Simulation summary

Formula & Symmetry & Case & Theory & Remark & Quadrupolar coupling constant C_Q of ¹¹⁵In [MHz] & ∫(ρ↑ − ρ↓) dV over the atom's Voronoi cell [electrons] \\
\hline
InGaZnO4 & P2/m, #10 & Ga_{Zn}–V_{Zn} pair, Ga and Zn ordered in rows, charge 0, spin 1/2, about Cs symmetry, nucleus: In with 6 O at 2.12 to 2.22 Å, 2.22 Å from the atom with the most spin & r2SCAN on HSE06 geometries & this charge is never the stable one & 142 & -0.005 \\